Computed values

Si substituting for N (site 3 of 4) in Sr2NbN3 (C2/c) (1 in 12) was studied in optB88-vdW (remark: doubtful: it includes the strain energy of another functional's geometry), where its substitution energy equals 4.18 eV.
Gold incorporated on the nickel sublattice (5-fold site) in Ni3Si3Y (I4/mmm, no. 139) (site fraction 1/12) was studied in rMS-RPBEl (remark: doubtful: it includes the strain energy of another functional's geometry), where its substitution energy equals 0.88 eV.
Tantalum incorporated on the titanium sublattice (6-fold site) in OTi (P-62m, no. 189) (site fraction 1/18) was studied in SevenNet-l3i5 (machine-learned potential), where its substitution energy equals 1.59 eV.
Within PET-OMat-S (machine-learned potential), lead incorporated on the platinum sublattice in CoFeNi5Pt (P4/mmm, no. 123) (site fraction 1/4) is found to have a substitution energy of 1.51 eV.
Within r²SCAN-L, cerium incorporated on the yttrium sublattice in ThSi2-type Si2Y (I4_1/amd, no. 141) (site fraction 1/10) (remark: doubtful: it includes the strain energy of another functional's geometry) is found to have a substitution energy of -0.46 eV.
Within PET-MAD-S 1.6 (machine-learned potential), carbon incorporated on the silicon sublattice in ordered Sn0.125Ge0.625Si0.25 (Amm2, no. 38) (site fraction 1/8) is found to have a substitution energy of 2.23 eV.
Within DFT (r2SCAN), tin incorporated on the vanadium sublattice (site 1 of 2) in Nb2O11SrV2 (Cm, no. 8) (site fraction 1/4) is found to have a substitution energy of 6.60 eV.
Within hybrid DFT (HSE06), scandium incorporated on the copper sublattice (site 2 of 2) in enargite-type Cu3S4Sb (site fraction 1/12) is found to have a substitution energy of -2.78 eV.
Within DFT (r2SCAN), arsenic incorporated on the selenium sublattice in Li3SSe3Ta (R3m, no. 160) (site fraction 1/12) is found to have a substitution energy of 2.73 eV.
Nb substituting for Sc (next to 10 Al and 3 Cu) in Sc2PdCuAl4 (Amm2) (1 in 8) was studied in DFT (r2SCAN), where its substitution energy equals 1.27 eV.
Re substituting for Ge in half-Heusler TiPtGe (F-43m) (1 in 8) was studied in hybrid DFT (HSE06) (remark: doubtful: it includes the strain energy of another functional's geometry), where its substitution energy equals 5.25 eV.
Within WC, iron incorporated on the manganese sublattice in CaF6Mn (Fm-3m, no. 225) (site fraction 1/4) (remark: doubtful: it includes the strain energy of another functional's geometry) is found to have a substitution energy of 2.51 eV.
Within SCAN+rVV10, copper incorporated on the silicon sublattice in CdP2Si (I-42d, no. 122) (site fraction 1/10) (remark: doubtful: it includes the strain energy of another functional's geometry) is found to have a substitution energy of 2.59 eV.
Tin incorporated on the antimony sublattice (site 2 of 4) in Al2In3PSb4 (R3m, no. 160) (site fraction 1/16) was studied in r²SCAN+rVV10, where its substitution energy equals 0.82 eV.
Iodine incorporated on the tellurium sublattice (next to 2 Bi, 3 In and 1 Sb) in BiIn2SbTe4 (P2/m, no. 10) (site fraction 1/16) was studied in rev-vdW-DF2 (remark: doubtful: it includes the strain energy of another functional's geometry), where its substitution energy equals -0.14 eV.
Within DFT (r2SCAN), P substituting for Se in CdZn2SSe2 (I-4m2) (1 in 10) is found to have a substitution energy of 2.09 eV.
Sulfur incorporated on the nitrogen sublattice (next to 1 Hf and 5 Zr) in ordered Hf0.5Zr1.5N (Amm2, no. 38) (site fraction 1/8) was studied in vdW-DF3-opt2 (remark: doubtful: it includes the strain energy of another functional's geometry), where its substitution energy equals 1.41 eV.
Within DFT-PBEsol, hafnium incorporated on the tantalum sublattice in Ta2Ti (I4/mmm, no. 139) (site fraction 1/18) is found to have a substitution energy of 0.17 eV.
Within hybrid DFT (HSE06), gallium incorporated on the aluminum sublattice (next to 8 Al, 1 Cu, 2 Ti and 1 W) in Al8CuTi2W (Amm2, no. 38) (site fraction 1/24) is found to have a substitution energy of 0.09 eV.
Nb substituting for Zr in ZrAu2Al (Fm-3m) (1 in 8) was studied in DFT (r2SCAN), where its substitution energy equals 1.99 eV.
Iron incorporated on the silicon sublattice in Co2HfSi2 (I4/mmm, no. 139) (site fraction 1/10) was studied in r²SCAN+rVV10, where its substitution energy equals 2.87 eV.
Within DFT (r2SCAN), Pt substituting for Sn in Ca2SnO4 (Pbam) (1 in 4) is found to have a substitution energy of 3.68 eV.
Within r²SCAN+SOC, silicon incorporated on the phosphorus sublattice in Ag2CuPSe4 (I-4, no. 82) (site fraction 1/5) is found to have a substitution energy of -1.05 eV.
Within PET-OMAD-S (machine-learned potential), silver incorporated on the hafnium sublattice in Hf2Si (I4/mcm, no. 140) (site fraction 1/16) is found to have a substitution energy of 1.87 eV.
Within DFT (r2SCAN), tin incorporated on the magnesium sublattice in C3Mg2 (C2/m, no. 12) (site fraction 1/24) is found to have a substitution energy of 3.58 eV.
Sulfur incorporated on the arsenic sublattice (site 4 of 7) in ordered InP0.125As0.875 (Cm, no. 8) (site fraction 1/21) was studied in DFT-PBEsol (remark: doubtful), where its substitution energy equals -0.28 eV.
Arsenic incorporated on the scandium sublattice (site 1 of 2) in O6ScY3 (R-3, no. 148) (site fraction 1/4) was studied in DFT-PBEsol, where its substitution energy equals 7.11 eV.
Cadmium incorporated on the indium sublattice in AsHgInSe (R3m, no. 160) (site fraction 1/7) was studied in DFT (r2SCAN), where its substitution energy equals 1.03 eV.
Iron incorporated on the iridium sublattice in Ca2IrLaSr (P2/m, no. 10) (site fraction 1/6) was studied in SevenNet-0 (machine-learned potential), where its substitution energy equals 2.28 eV.
Within TM, chlorine incorporated on the sulfur sublattice (next to 2 Ac, 1 La and 3 Rb) in AcLaRb2S4 (P2/m, no. 10) (site fraction 1/16) (remark: doubtful: it includes the strain energy of another functional's geometry) is found to have a substitution energy of 0.37 eV.
Within mBEEF, gallium incorporated on the silicon sublattice (site 2 of 5) in GeSi5 (P-6m2, no. 187) (site fraction 1/40) (remark: doubtful: it includes the strain energy of another functional's geometry) is found to have a substitution energy of 0.49 eV.
Within PET-OMAD-S (machine-learned potential), silver incorporated on the bismuth sublattice in A15 BiNb3 (site fraction 1/8) is found to have a substitution energy of 0.91 eV.